| Crystal | Case | Theory | Remark | Energy of the reversed state relative to the start, with the dopants left in place [meV per formula unit] | Spontaneous polarization (half the charge switched along c) [μC/cm²] |
|---|---|---|---|---|---|
| La,V-codoped polar orthorhombic HfO₂ (Pca2₁) with 3.12% La and 3.12% V on the cation sites | stress-free, one quasi-random Hf30LaVO64 cell, uniform polarization reversal with the polar and spacer layers swapping roles | DFT-r2SCAN | not checked against measurements | -0.2 | 46.2 |
| ZrO₂:Er (Pca2₁, 6.25% cation-site substitution, 1.56% of O sites vacant for charge balance) | (001) film at +2% biaxial strain, one quasi-random Zr30Er2O63 cell, uniform polarization reversal with the polar and spacer layers swapping roles | r2SCAN+rVV10 | not checked against measurements | 8.6 | 40.9 |
| Ce-doped polar orthorhombic ZrO₂ (Pca2₁) with Ce on 6.25% of cation sites | (001) film at +3% biaxial strain, one quasi-random Zr30Ce2O64 cell, uniform polarization reversal with the polar and spacer layers swapping roles | r2SCAN+rVV10 | not checked against measurements | 0.0 | 37.7 |
| La,Ta-codoped polar orthorhombic HfO₂ (Pca2₁) with 6.25% La and 6.25% Ta on the cation sites | (001) film at 0% biaxial strain, one quasi-random Hf28La2Ta2O64 cell, uniform polarization reversal with the polar and spacer layers swapping roles | DFT-r2SCAN | not checked against measurements | -3.9 | 49.7 |